transition-state theory on ωB97M-V//r²SCAN+rVV10 predicts that bis(acetylacetonato)dicarbonylruthenium adsorbed on a full inhibitor layer of acetic acid (bound by AcOH + OH* → C2H3O2* + H2O; 3.4 per nm²), less one molecule per cell, on a-SiO2 (4.1 OH/nm²) (1.45 nm² supercell, gas pressure 10 Pa) (remark: not checked against measurements; one patch of a glass that a learned potential made; the slab has a lower form; with estimated vibrations) has a log10 of the equilibrium fractional coverage by the intact molecule, ignoring reactions (250 °C) of -5.4.